Formula & Case & Theory & Remark & Et − Ev (0/-2), a-InGaZn₄O₇ [eV] \\
\hline
interstitial O near the interface of amorphous Al2O3 on amorphous InGaZn4O7 & 0.7 Å into the amorphous Al2O3 from interface 1, bonded to 1 Al + 3 Zn at charge +1, bonded to 1 Al + 1 Ga + 1 Zn at charge -2 & r2SCAN meta-GGA & one site in one model; the glass itself may hold the carrier; the defect moves or rebonds away from this site; not converged with the cell's size; the same calculation in HSE06 missed its lab check & 0.38 \\